Computed values

MgPbS2 (Pmc21, orthorhombic) by HSE06 hybrid DFT → computed lowest direct bandgap 3.098 eV